First-principles data

| Compound | Symmetry | Case | Functional | Shortest Mg–Mg distance [Å] |
|---|---|---|---|---|
| MgAl11N8As4 | Cm | close pair | r2SCAN | 2.959 |